Simulation summary

compound & space group & system & method & remark & isotropic ²⁷Al HFCC [MHz] & b(²⁷Al) = (A$_{∥}$ − A$_{iso}$)/2 [MHz] \\
\hline
AlN & - & C$_\text{N}$-Vac$_\text{Al}$ associate, charge -1, spin 1/2, about Cs symmetry, nucleus: Al with 4 N at 1.87 to 1.89 Å, 1.87 Å from the atom with the most spin, mean of 2 alike & r²SCAN on HSE06 geometries & this charge is never the stable one; the isotropic part lacks core polarization & -28.5 & 0.99 \\
α-Al$_{2}$O$_{3}$ & R$\bar{3}$c, rhombohedral & point defect Cu$_\text{i}$, charge 0, spin 1/2, about C1 symmetry, nucleus: Al with 5 O at 1.79 to 2.21 Å and 1 Cu at 2.12 Å, with the most spin & PBEsol on HSE06 geometries & this charge is never the stable one; the isotropic part lacks core polarization & 830 & 19.8 \\